{"formula": "LaAg", "sg": "Pnma, No. 62", "xc": "DFT (r2SCAN)", "crystallographic density D_x [g/cm^3]": 7.16, "formation energy ΔE_cp relative to the most competing phases [meV/atom]": -29, "E_coh [eV atom⁻¹]": 3.67, "total density of states (TDOS) at E_F [per eV per atom]": 0.60}
{"formula": "Ta4Ga2N", "sg": "Pbam, No. 55", "xc": "DFT (r2SCAN)", "net magnetization [μB per atom]": 0.0}
{"formula": "LaCd3As3", "sg": "Cmcm, No. 63", "xc": "DFT (r2SCAN)", "crystallographic density D_x [g/cm^3]": 6.30, "formation energy ΔE_cp relative to the most competing phases [meV/atom]": -15, "E_coh [eV atom⁻¹]": 2.94}
{"formula": "oxyapatite Sr10O(PO4)6", "xc": "hybrid DFT (HSE06)", "computed min. direct gap [eV]": 4.04, "crystallographic density D_x [g/cm^3]": 3.99, "formation energy ΔE_cp relative to the most competing phases [meV/atom]": -5}
{"formula": "AlAsSe3", "sg": "Cmc21", "xc": "an optimally tuned hybrid with spin-orbit coupling", "computed band gap [eV]": 1.7}
{"formula": "Ti6PtBi", "sg": "Pm-3", "xc": "DFT (r2SCAN)", "remark": "the magnetic order is undecided", "net magnetization [μB per atom]": 0.0}
{"formula": "CaLaAlO4", "sg": "P212121, No. 19", "xc": "DFT (r2SCAN)", "electronic part of the relative permittivity at the r²SCAN level": 3.41}
{"formula": "Gd2Tl3Sn3", "sg": "Pmmm, No. 47", "xc": "DFT (r2SCAN)", "maximum local moment m_max [μ_B]": 7.17, "magnetic polarization J [T]": 0.00, "absolute spin polarisation at the Fermi level [%]": 0.00, "E(lowest non-FM order) − E(FM) [meV per magnetic atom]": -29}
{"formula": "Cr3RhN", "sg": "Pm-3m", "xc": "DFT (r2SCAN)", "E_form [eV atom⁻¹]": -0.3}
{"formula": "La2SnAs", "sg": "R-3m, No. 166", "xc": "DFT (r2SCAN)", "surface energy of the most stable facet and termination [J/m2]": 0.50, "work function Φ for the most stable facet and termination [eV]": 2.33}
{"formula": "WCoSi", "sg": "Pnma", "case": "(210) surface", "xc": "DFT (r2SCAN)", "surface energy γ [J/m2]": 2.5}
{"formula": "MnRh", "sg": "Pm-3m", "case": "(110) surface", "xc": "DFT (r2SCAN)", "work function [eV]": 4.6}
{"formula": "HfSi29N40", "sg": "Pm, No. 6", "xc": "DFT (r2SCAN)", "volume [Å3/atom]": 11}
{"formula": "TlBiTe2", "sg": "R-3m, No. 166", "xc": "r2SCAN+rVV10", "elongation of the equilibrium crystal habit": 1, "flatness of the equilibrium crystal shape": 1.197, "fractional area of the dominant set of symmetry-equivalent faces on the Wulff polyhedron [%]": 41, "surface energy weighted by Wulff facet area fractions [J/m2]": 0.37, "formation energy ΔE_f for a 5 nm crystallite [eV atom⁻¹]": -0.243, "degree of sphericity of the equilibrium crystal habit": 0.93}
{"formula": "TiWTc2", "sg": "Fm-3m, No. 225", "xc": "DFT (r2SCAN)", "crystallographic density D_x [g/cm^3]": 11.91, "formation energy ΔE_cp relative to the most competing phases [meV/atom]": -130, "E_coh [eV atom⁻¹]": 6.75, "total density of states (TDOS) at E_F [per eV per atom]": 0.26}
{"formula": "Sr3Ga2O6", "sg": "I4/mmm", "xc": "DFT (r2SCAN)", "E_form [eV atom⁻¹]": -2.6}
{"formula": "inverse spinel NiFe2O4", "sg": "Imma, No. 74", "xc": "r2SCAN+rVV10", "crystallographic density D_x [g/cm^3]": 5.48, "formation energy ΔE_cp relative to the most competing phases [meV/atom]": -34, "E_coh [eV atom⁻¹]": 5.36, "experiment": "NiFe2O4 (spinel, Fd-3m): density = 5.24 g/cm³ (X-ray density)"}
{"formula": "GdHO", "sg": "F-43m", "xc": "DFT (r2SCAN)", "bulk modulus B_0 [GPa]": 128}
{"formula": "Ca3Pd2AsP2", "sg": "Cmcm, No. 63", "xc": "DFT (r2SCAN)", "elastic shear modulus [GPa]": 41, "E [GPa]": 104}
{"formula": "Ti5Si2C3(01-15) surface", "sg": "R-3m, No. 166", "xc": "DFT (r2SCAN)", "surface energy γ [J/m2]": 2.2}
{"formula": "Ga2MoO6", "sg": "P42/mnm", "case": "interstitial Mg", "xc": "DFT (r2SCAN)", "remark": "with one Ga atom pushed out of its site, with the framework broken", "E_bind (single Mg interstitial) [eV]": 3.60}
{"formula": "W3B2", "sg": "I41/amd", "case": "(112) surface", "xc": "the study of adsorption in HSE06+D4 (starting from r2SCAN's structures)", "H* adsorption energy ΔE_ads (hybrid DFT, HSE06+D4) [eV]": -0.915}
{"formula": "La12Y11BiO24(O2)12", "sg": "Cm", "xc": "hybrid DFT (HSE06)", "computed band gap [eV]": 4.9}
{"formula": "ordered Cd0.2Zn0.8Te", "sg": "I-4, No. 82", "xc": "r2SCAN+rVV10", "hydrogenic donor binding energy [meV]": 14.0, "a_B* of a hydrogen-like donor [Å]": 49.2, "static dielectric constant for point-charge screening": 10.4}